DFT results

With HSE06, we obtain for a (1 1 1)-oriented surface of MoZn3 in Pm-3m (6.6 Å film) (remark: doubtful: it includes the strain energy of another functional's geometry) a surface energy γ of 2.1 J m-2.